Task: estimate the LDA result for Ti3Se2 in I4/mmm.
Answer: N(E) within ~0.4 eV of EF 0.673 states/eV per atom